interstitially incorporated Sn in amorphous Zr2Al2O7, charge 0, mean over cells' lowest sites / DFT (r2SCAN) (remark: this method missed its lab check; a learned potential made the glass; charge or spin leaves the guest in some cells) / nearest-neighbour distance from Sn: 2.02 angstrom
CH2CHCHCCH2* → CH2CCHCCH2* + H*, Al/Cu-terminated η2-CuAl(001), axes b < c < a / harmonic transition-state theory on optB88-vdW//rev-vdW-DF2 (remark: the same calculation in rev-vdW-DF2 missed its lab check on barriers) / log10 of the rate constant of the forward reaction in s⁻¹ at 200 °C: -0.5 / log10 of the rate constant of the forward reaction in s⁻¹ at 300 °C: 1.8 / log10 of the rate constant of the forward reaction in s⁻¹ at 400 °C: 3.5 / 300 °C reverse rate constant per site at unit coverages, log10(k/s⁻¹): 5.5 / log10 of the reaction probability per incident gas molecule at 300 °C: 0.0
α-AlF3(01-12) at the hexacoordinated surface site, reaction Al(C2H5)* + F* + C2H6(g) → Al(C2H5)2* + HF(g) at a top Al atom (originally bonded to 6 F), 1.92 nm² cell / RPBE//r2SCAN+rVV10 (remark: not checked against measurements; a state may be metastable) / reaction energy of ligand uptake: 3.56 eV
GaAs, vacancy on the As sublattice next to Si incorporated on the As sublattice, charge 0, C1 symmetry, local vibrational mode: the highest of 3 / RPBE at r2SCAN's lattice / harmonic vibrational frequency (64-site supercell, single k-point): 394 cm⁻¹
HfO2 layer on the (0001) surface of GaN, N atom (bonded to 1 O at 1.48 Å and 3 Ga at 1.95 to 1.99 Å; 0.0 Å from the defect's centre; 0.9 Å into the GaN from the interface at the N face (000-1) of GaN) at an N dangling bond (backed by three Ga) (charge +1; 0.9 Å into the GaN from the interface at the N face (000-1) of GaN) in a stack / r2SCAN ΔSCF on HSE06 geometries (remark: atoms' shifts narrowly missed their lab check; one small model of the interface; the defect has rebonded away from its first site) / defect-induced shift in the N 1s binding energy of the same atom: 1.35 eV
La2Si2O7 glass, reaction La-O + NH3 → La-NH2 + H-O of one molecule with one La-O bond, at one 2.43 Å bond picked as typical, with the attacked La bonded to 8 O, and the leaving O to 1 Si and 2 La at angles of 108° and 157° to the bond / rev-vdW-DF2 on r2SCAN+rVV10 geometries (remark: the same calculation in r2SCAN+rVV10 missed its lab check on reaction energies; a learned potential made the glass; other bonds change too; the search is unsure in glasses with a metal; includes a lasting rearrangement of the glass) / product-state energy with the free molecule plus empty glass as the zero of energy (negative = more stable): 1.08 eV
HCl-treated α-cristobalite SiO2(101), 4.9 single silanols and 4.9 added HCl per nm², one impact of a neutral 25 eV Ar atom, incident along the normal, on a line that passes 1.69 Å from H 0.7 Å above the top and 1.79 Å from O at the top, slab at 0 K / RPBE on r2SCAN geometries (remark: not checked against measurements; a longer run might end differently; one trajectory, not a mean; too near zero to tell its sign) / lasting change in total energy on going from the undisturbed target and free incident particle to the relaxed target plus any departed particles at rest: 0.08 eV
amorphous indium gallium oxide with an atomic In:Ga ratio of 2:1, O atom (bonded to 2 In and 2 Ga at 1.85 to 2.29 Å), defect-free, quenched sample 8 / HSE06 on r2SCAN geometries (remark: such values missed their lab check; a learned potential made the glass) / ¹⁷O NMR quadrupolar coupling parameter C_Q: -2.45 MHz
Y-substituted GaSb (F-43m, 3.12% Y occupancy on the Ga site, 5.5×10²⁰ cm⁻³), periodic array of neutral dopants, at the undoped r2SCAN+rVV10 lattice, site symmetry 3m, no spin-orbit coupling / LAK on r2SCAN geometries (remark: not checked against measurements; another form is close in energy, and other methods may prefer it) / calculated gap between occupied and unoccupied bands of the doped supercell at the sampled k-points: 0.668 eV
N diffusing along the (11-23)[1-100] STGB of hcp Ru / DFT (r2SCAN) (remark: this method missed its lab check) / [1-100] diffusion activation energy, migration plus any defect formation: 0.81 eV / [11-2-2] diffusion activation energy, migration plus any defect formation: 0.94 eV / minimum activation energy over directions, referenced to bulk diffusion: -0.20 eV / Qgb − Qv + E_seg (minimum over directions, E_seg < 0 for segregation): -1.74 eV
O-site C with added H close to the a-Al2O3/a-InGaZn4O7 interface, 0.3 Å into the amorphous Al2O3 from interface 1 / hybrid DFT (HSE06) (remark: one site in one model) / net spin moment, q = +3: 0.00 μB
AlN(10-10) with 1 ML NH2 atop surface Al and 1 ML H atop surface N (one per site), band of the bend of NH bonded to Al and Hf (mixed with the antisymmetric Hf-N stretch of NH2 bonded to Hf; the lower in wavenumber of 2 such; one mode per cell) at the reacting site after the step N-H* + N-Hf(NH2)3* → (N)2Hf(NH2)2* + NH3 (earlier: HfCl4 binds at N-H and loses Cl as HCl, then NH3 replaces the grafted group's Cl with NH2, releasing HCl (three times)), 0.9 nm² cell / rev-vdW-DF2 (remark: not checked against measurements; the product may have lower forms) / IR band intensity per simulation cell (electric field along the surface normal): 0.1 km/mol
interstitial H near the interface of pseudomorphic Si on Si0.75Ge0.25(001), 4.1 Å into the Si from interface 1, bonded to 2 Si at charge +1, bonded to 1 Si at charge -1 / TASK (remark: one site in one model; the same calculation in HSE06 missed its lab check) / effective correlation energy U for defect charge q = 0: -0.09 eV
clean Cu(111), C atom (bonded to 2 H and 2 C; one of 2 alike) of intact adsorbed trimethyl(pyrrolidino)silane, coverage 0.67 per nm² / r2SCAN on r2SCAN+rVV10 geometries / initial-state Bader charge of C (no core hole): -0.03 e / Bader charge of C with the core hole (hole charge included): -1.08 e / increase in the adsorbate's Bader electron population with the core hole (an overestimate of the charge transfer): 0.33
reaction Ni(Me-amd)2(g) + H2(g) → Ni(s) + 4 HCN(g) + 4 CH4(g), Me-amd: N,N'-dimethylacetamidinate / optB88-vdW//rev-vdW-DF2 (remark: this method missed its lab check, putting depositions too far uphill) / electronic energy change of the reaction, ΔE: 2.18 eV / reaction free energy at 200 °C with each gas at 1 bar: -2.52 eV / reaction free energy at 300 °C with each gas at 1 bar: -3.40 eV / reaction free energy at 400 °C with each gas at 1 bar: -4.28 eV
monoclinic HfO2 (space group P21/c), Ti on Hf's site next to a vacancy of O, on the O site with 3 Hf neighbours at a mean 2.08 Å, net spin 1 μB at charge +1 and 2 μB at charge 0 / hybrid DFT (HSE06) / (+1/0) defect level above the top of the valence band: 4.18 eV / (+1/0) defect level below the bottom of the conduction band: 1.54 eV